Calculated properties

r2SCAN run on SrTaIr2Al (I-4m2), (100) surface, t_film = 8.4 Å finished: electron work function = 3.64 eV
r2SCAN+D3(BJ)-ATM run on Ti6In2N (P-3m1), (10-10) surface, 10.2 Å film finished: electron work function = 4.23 eV